{"compound": "a-GaZnO (Ga:Zn = 5:1)", "system": "Ga atom (bonded to 5 O; 3.60 Å from the defect) at an O vacancy (charge +2; the missing O was bonded to 3 Ga; nearest metals Ga at 2.2 Å, Ga at 2.3 Å, Ga at 2.4 Å, Ga at 2.9 Å and Ga at 3.3 Å)", "method": "r2SCAN", "remark": "such values missed their lab check; a learned potential made the glass", "quadrupole coupling C_Q of ⁷¹Ga [MHz]": 10.6, "field-gradient asymmetry η": 0.43}
{"compound": "a-GaZnO (Ga:Zn = 1:1)", "system": "Ga atom (with a share of the trapped electrons; neighbours O at 1.87, 1.90 and 1.99 Å; nearest metal Ga at 2.46 Å; 4.18 Å from the defect) at interstitial H (charge -1; as a hydroxyl; nearest metals Zn at 2.4 Å, Zn at 2.5 Å, Ga at 2.6 Å, Ga at 2.8 Å and Zn at 3.0 Å)", "method": "LAK on r²SCAN geometries", "remark": "such values missed their lab check; a learned potential made the glass; metals trap two of the electrons; includes a lasting rearrangement of the glass", "quadrupole coupling C_Q of ⁷¹Ga [MHz]": 21.8, "field-gradient asymmetry η": 0.59}
{"compound": "a-InGaO (In:Ga = 1:5)", "system": "Ga atom (bonded to 4 O; 2.36 Å from the defect) at interstitial H (charge -1; as a hydroxyl; nearest metals Ga at 2.4 Å, Ga at 2.6 Å, Ga at 2.7 Å, Ga at 2.7 Å and Ga at 2.8 Å)", "method": "LAK on r²SCAN geometries", "remark": "such values missed their lab check; a learned potential made the glass; metals trap two of the electrons, and in HSE06 such forms are almost never as stable as charge +1", "quadrupole coupling C_Q of ⁷¹Ga [MHz]": -14.6}
{"compound": "a-InGaO (In:Ga = 1:2)", "system": "Ga atom (bonded to 4 O at 1.82 to 1.89 Å), defect-free, quenched sample 3", "method": "r2SCAN", "remark": "such values missed their lab check; a learned potential made the glass", "quadrupole coupling C_Q of ⁷¹Ga [MHz]": 20.2, "field-gradient asymmetry η": 0.27}